{"formula": "SiH2I adsorbed on Ru/Si-terminated CsCl-type RuSi(110)", "xc": "rev-vdW-DF2", "smallest bond length between Si of the adsorbate and Ru of the surface [Å]": 2.38, "smallest bond length between I of the adsorbate and Ru of the surface [Å]": 2.79, "intra-adsorbate Si–H bond length [Å]": 1.50, "intra-adsorbate Si–I bond length [Å]": 2.64}